crystal	space group	system	theory	remark	result
α-SiO2(0001) (quartz) with 9.7 geminal Si–OH groups per nm²	-	C atom (in C6H20AlN3; bonded to 3 H and N; C-N 1.45 Å) of reacted Al(NMe2)3 (turned into C6H20AlN3 (with H2 from the slab, on O)), coverage 0.70 per nm²	r²SCAN on r²SCAN+rVV10 geometries	other products may be lower	ground-state q_Bader(C) 0.39 e; final-state partial charge on C from Bader analysis, including the charge of the core hole -0.76 e; Bader electrons gained by the adsorbate upon core-hole creation (overestimates the charge transfer) 0.06
SiO2 layer on the (1-100) surface of GaN	-	Si atom (bonded to 4 O at 1.57 to 1.82 Å; 2.7 Å from the defect's centre; 5.3 Å into the amorphous SiO2 from the interface) at an O vacancy (charge +2; 4.3 Å into the amorphous SiO2 from the interface) in a stack	PBEsol ΔSCF on HSE06 geometries	atoms' shifts narrowly missed their lab check; one small model of the interface; the frozen core made Si's shifts 12% too large in test molecules; not converged with the cell's size	Si 2p binding energy shift relative to the average inside the defect-free amorphous SiO2 2.02 eV; ΔE_init(Si 2p) relative to the mean binding energy inside defect-free a-SiO2 2.12 eV
Si(111) slab bearing a single chemisorbed OH on every top-layer atom	-	band of the Si-O stretch of OH bonded to Si (the higher in wavenumber of 2 such; one mode per cell) at the reacting site before the step O-H* + HfCl4 → O-HfCl3* + HCl, 1.2 nm² cell	PBEsol	an idealized termination	mean internuclear distance r of the bonds taking part in the stretch 1.680 Å
the reaction Co(acac)2* → Co(CH3C(O)CHC(CH2)O)(acac)* + H* on Co/Si-terminated CoSi(100) precovered with 2.6 N(CH3)2 per nm²	-	1.56 nm² cell, acac: acetylacetonate	harmonic transition-state theory on rev-vdW-DF2	this method missed its lab check on clean surfaces' barriers; may be too fast, as any rise to the separated fragments isn't counted	200 °C forward rate constant, log10(k/s⁻¹) 3.7; 300 °C forward rate constant, log10(k/s⁻¹) 5.1; 400 °C forward rate constant, log10(k/s⁻¹) 6.0; log10(reaction probability per collision from the gas) at 300 °C, site blocking by the layer ignored -3.4
one Ti atom on free-standing pristine monolayer 1H-MoS2, at 6% biaxial tension	-	at the transition state for passing through	r²SCAN+rVV10	the highest hop lies on one face, not in the crossing	deformation energy of the sheet 1.04 eV
a-In–Ga–Zn–O with cation ratio In:Ga:Zn = 5:1:6	-	O atom (bonded to 2 In and 1 Zn; 3.39 Å from the defect) at interstitial H (charge -1; as a hydroxyl; nearest metals Zn at 2.3 Å, Zn at 2.6 Å, In at 2.7 Å, In at 2.9 Å and In at 2.9 Å)	HSE06 on r²SCAN geometries	such values missed their lab check; a learned potential made the glass; it may ionize in a larger cell; metals trap two of the electrons, and in HSE06 such forms are almost never as stable as charge +1; includes a lasting rearrangement of the glass	¹⁷O NMR quadrupolar coupling parameter C_Q 5.87 MHz
GaInO4Zn	No. 10	Mg_Zn-F_i associate, with its cations ordered, net spin 1 μB at charge 0 and 0 μB at charge -1	DD-r²SCAN	the same atoms are lower as another defect; such values missed their lab check	vertical emission energy for radiative electron capture at charge state 0 0.64 eV; vertical absorption energy for exciting an electron from the defect at charge -1 to the conduction band 3.75 eV; vertical transition energy for radiative hole capture, initial charge state -1 0.33 eV; vertical photoionisation energy for hole release from charge state 0 3.44 eV
amorphous In-Zn oxide (In:Zn = 1:5)	-	O atom (of a hydroxyl; neighbours Zn at 2.01 Å (which has 4 O), Zn at 2.10 Å (4 O), In at 2.15 Å (5 O); H at 0.997 Å; 1.0 Å from the defect) at interstitial H (charge +1; as a hydroxyl; nearest metals Zn at 2.4 Å, Zn at 2.4 Å, Zn at 2.5 Å, Zn at 2.6 Å and Zn at 2.7 Å), 1 eV broadening, energy scale calibrated to ZnO's measured peak	LAK with a full core hole on r²SCAN geometries	such values missed their lab check; a learned potential made the glass; includes a lasting rearrangement of the glass	O K-edge onset energy (σ = 0.25 Mb) 533.52 eV; absorption-weighted mean photon energy ⟨E⟩ at the O K edge from 528 to 548 eV 539.69 eV; energy position of peak 1 of 4 in the O K-edge X-ray absorption near-edge structure 536.6 eV; absorption peak position E_peak at the O K edge (peak 2 of 4) 538.5 eV; oxygen K-edge NEXAFS peak position (3rd peak out of 4) 540.2 eV; 4th peak energy in O K-XANES (of 4 peaks) 545.0 eV
hydroxylated α-Al2O3(0001), with 15.3 bridging OH per nm²	-	reaction O-SiH2(NEt2)* + H2O → O-SiH2(OH)* + HNEt2 (co-reactant's ligand exchange; following O-H* + SiH2(NEt2)2 → O-SiH2(NEt2)* + HNEt2; the grafted Si is bonded to one O of the surface), 1.37 nm² cell	transition-state theory on r²SCAN+rVV10	this method missed its lab check on barriers; a higher saddle may lie on the way	log10 k for the surface reaction of the adsorbed reactant (k in s⁻¹, 300 °C) -3.5; log10 k for the surface reaction of the adsorbed reactant (k in s⁻¹, 400 °C) -1.2
Si-terminated NbSi2(10-12) surface covered by a layer of N atoms	-	4.9 N atoms/nm²	RPBE on rescaled rev-vdW-DF2 geometries	the same calculation in rev-vdW-DF2 missed its lab check on pure metals	reaction energy per N atom for NH3(g) → N* + 3/2 H2(g), negative if exothermic 0.20 eV
RuCl4* → RuCl3* + Cl* reaction on CH3-precovered (7.2 CH3/nm²) RuSi(110) of CsCl type with Ru/Si termination	-	0.97 nm² cell	harmonic transition-state theory on rev-vdW-DF2	this method missed its lab check on clean surfaces' barriers; the surface itself rearranges; the layer rearranges into a higher form than its reference, and a lower one may exist; the saddle has no imaginary mode on a rigid slab; may be too fast, as any rise to the separated fragments isn't counted	200 °C forward rate constant, log10(k/s⁻¹) 4.2; 300 °C forward rate constant, log10(k/s⁻¹) 5.6; 400 °C forward rate constant, log10(k/s⁻¹) 6.6
InP	No. 216	ordered Si-for-In substitution (1 per 8 In sites), neutral In7SiP8 cell of symmetry F-43m, in tension along [111], other stresses relaxed	HSE06 on r²SCAN geometries	not checked against measurements; earlier instabilities weren't tested	estimated ideal tensile strength σ_ideal at the r2SCAN peak-stress strain 11.5 GPa
V_O close to the interface of SiO2 with unstrained Si0.25Ge0.75(001)	-	0.1 Å into the Si0.25Ge0.75 from interface 1, total charge 0, reaction: Si-Si + HF → Si-F + H-Si	r²SCAN	one path at one site in one model; an end point may not be fully relaxed; the path dips below its end; not checked against measurements	backward barrier 1.73 eV
N on O's site with added H near the interface of amorphous Al2O3 on amorphous InGaZnO4	-	2.7 Å into the amorphous Al2O3 from interface 1	HSE06	one site in one model; the passivant doesn't stay bonded at the defect; its depth differs with its charge	net spin magnetic moment in charge state +5 1 μB; maximum Hirshfeld spin moment on a single atom (N), charge state +5 0.49 μB
clean NiSi(010) (Pnma setting, b the shortest axis)	-	surface Si atom (bonded to 4 Ni and Si, and to Al of the adsorbate; 0.2 Å above the adsorbate-free surface's top heavy atom) beside intact adsorbed AlMeCl2, coverage 0.89 per nm²	r²SCAN on r²SCAN+rVV10 geometries	the thin slab distorts; the surface is metastable, as it has a lower form; at best metastable, as a reacted form is lower	ground-state q_Bader(Si) -0.30 e; final-state partial charge on Si from Bader analysis, including the charge of the core hole -0.94 e
pristine MgO(100)	-	one impact of a neutral 50 eV Ar atom, incident along the normal, aimed at a point 0.1 Å from the middle of the widest gap between the top atoms, on a line that passes 1.40 Å from O at the top and 1.45 Å from Mg at the top, slab at 0 K, depths below the host's highest atom, negative above it	r²SCAN molecular dynamics	one trajectory, not a mean	distance from the projectile to the nearest atom at 22.9 fs 1.67 Å; distance from the projectile to the nearest atom at 30 fs 1.89 Å; distance from the projectile to the nearest atom at 109.2 fs 2.14 Å; distance from the projectile to the nearest atom at 213.6 fs 2.18 Å; distance from the projectile to the nearest atom at 360.5 fs 2.37 Å; distance from the projectile to the nearest atom at 486.5 fs 2.29 Å
amorphous In2O3	-	In atom (bonded to 5 O; 3.47 Å from the defect) at interstitial H (charge -1; as a hydroxyl; nearest metals In at 2.4 Å, In at 2.5 Å, In at 2.7 Å, In at 2.9 Å and In at 2.9 Å)	r²SCAN	such values missed their lab check, which had only other elements; a learned potential made the glass; it may ionize in a larger cell; metals trap two of the electrons, and in HSE06 such forms are almost never as stable as charge +1; includes a lasting rearrangement of the glass	¹¹⁵In nuclear quadrupole coupling constant (C_Q) 372 MHz; quadrupolar asymmetry 0.22
CuAu-I AlAs2Ga	-	Co_i defect, an ordered alloy	r²SCAN	-	d_min(Co–Ga), q = +1 2.53 Å; d_min(Co–As), q = 0 2.39 Å
amorphous oxide of In and Zn in the atomic ratio 1:3	-	O atom (bonded to 2 In and 3 Zn; to 2 In and 2 Zn without the defect; 2.80 Å from the defect) at interstitial H (charge -1; as a hydroxyl; nearest metals In at 2.4 Å, In at 2.5 Å, Zn at 2.6 Å, Zn at 2.8 Å and In at 3.0 Å)	LAK on r²SCAN geometries	such values missed their lab check; a learned potential made the glass; it may ionize in a larger cell; metals trap two of the electrons, and in HSE06 such forms are almost never as stable as charge +1	¹⁷O NMR quadrupolar coupling parameter C_Q 2.69 MHz
diamond-cubic Ge	-	N_Ge-O_i associate, at the measured lattice, charge -1, C1 symmetry, local vibrational mode: the 2nd highest of 4	r²SCAN	-	harm. freq. 663 cm⁻¹; ω_harm (64-site cell, 1 k-point) 660 cm⁻¹; harmonic vibrational frequency with ¹⁸O substituted for ¹⁶O at the defect O atom 662 cm⁻¹; harmonic vibrational frequency with the defect's ¹⁴N replaced by ¹⁵N 643 cm⁻¹
interstitially incorporated Rh in amorphous Y2Si2O7	-	charge -1, Fermi level at mid-gap, mean over cells' lowest sites	PBEsol on r²SCAN geometries	not checked against measurements; a learned potential made the glass	E_sol (ref. bulk Rh) 3.26 eV; insertion energy relative to an isolated Rh atom -3.41 eV
A-La2O3	-	Cr_La defect, charge +1, spin 1, about C3v symmetry	PBEsol on HSE06 geometries	-	summed spin population Σρ(Cr) 1.77 electrons; summed spin population Σρ(La) 0.04 electrons; summed spin population Σρ(O) 0.19 electrons
AlGa3P4	No. 215	Zn_i defect, an ordered alloy	r²SCAN	the guest may have taken a host atom's site	d_min(Zn–P), q = 0 2.24 Å
antiferrodistortive O3SrTi	-	Mo_Ti defect, net spin 2 μB at charge 0 and 3 μB at charge -1	HISS	the carrier changes its orbital on the way; depends on the cell's size; may include a distortion of the host itself; such barriers missed their lab check, and real ones can be far lower	height of the crossing point above the initial-state minimum in the configuration coordinate diagram, electron capture at q = 0 0.02 eV; Marcus electron-capture barrier, q = 0 0.02 eV; Marcus-theory energy barrier to hole capture, initial charge -1 1.66 eV